DFT results

When an S atom (in C2H6OSSb; bonded to H and Sb) of the adsorbed product of the step O-Sb(OEt)2* + H2S → O-Sb(OEt)(SH)* + EtOH (earlier: Sb(OEt)3 binds at O-H and loses OEt as EtOH) on α-cristobalite SiO2(101) with 4.9 single silanols per nm² (coverage 0.61 per nm²) is calculated with r2SCAN ΔSCF on r2SCAN+rVV10 geometries (remark: not checked against measurements; the product may have lower forms), the initial-state part of the S 2p3/2 shift (relative to S bonded to 2 H in gaseous H2S) is 0.05 eV.